First-principles data

compound & symmetry & system & functional & remark & result & experimental value \\
\hline
Al$_{3}$Cu$_{2}$ & I4/mmm, tetragonal & Si substituting for Al (next to 8 Al and 4 Cu), on 1 of 15 sublattice sites & DFT-PBEsol & - & substitution energy E$_{sub}$ 0.27 eV & - \\
ordered Mg$_{0.5}$Cd$_{0.5}$I$_{2}$ & C2/m, monoclinic & two-dimensional crystal, 2 monolayers & PBE+D3(BJ) & - & cleavage energy E$_{cl}$ 0.23 J m-2 & - \\
MoReS3Se & Pm & sheet, 1 layer & r2SCAN+rVV10 & doubtful: it includes the strain energy of another functional's geometry & formation energy per atom -0.58 eV/atom & - \\
Mn$_{2}$Na$_{14}$O$_{9}$ & P$\bar{3}$, trigonal & P substituting for O (site 3 of 3), on 1 of 9 sublattice sites & DFT-PBEsol & - & net spin magnetization integrated over the cell 8.997 μ_B; largest atomic spin magnetic moment 3.736 μ_B & - \\
ordered Sn$_{1.5}$Si$_{3.5}$C & Cm, monoclinic & - & DFT (r2SCAN) & - & density 4.370 g/cm^3; mean nearest-neighbour distance 2.148 Å; length of lattice vector a 16.83 Å; lattice constant b 3.227 Å; cell parameter along the c axis 8.374 Å; cell angle beta (conventional cell) 105.5 degrees & - \\
Cd$_{2}$SeTe$_{2}$Zn & Imm2, orthorhombic & (010) slab, t$_{film}$ = 4.3 Å & DFT-PBE & - & EA 3.33 eV & - \\
15R-zinc sulfide & R3m, rhombohedral & - & DFT-PBE & - & calculated maximum bandgap in the neighbourhood of the Fermi energy 2.200 eV; calculated energy gap between occupied and unoccupied states 2.200 eV & ZnS (phase not stated): band gap 3.67 eV \\
CaO$_{6}$PbTi$_{2}$ & Pmm2, orthorhombic & neutral O vacancy (site 4 of 4), 30 atoms per supercell, pure elements as reference & LAK & doubtful: it includes the strain energy of another functional's geometry & ΔE$_{f}$ 5.48 eV & - \\